First-principles data

[r2SCAN on r2SCAN+rVV10 geometries] Ru(0001) with one hcp-bound O atom per four top-layer Ru atoms (2×2 periodicity), N atom (bonded to 2 C and Zr; one of 2 alike) of intact adsorbed Zr(NMe2)4, adsorbed at an areal density of 0.99/nm² (remark: the hole is probably overscreened in this small cell): Bader charge of N (with the core hole, counting its charge) = -1.19 e, adsorbate's gain of Bader electrons with the core hole (which overstates the charge transfer) = 0.61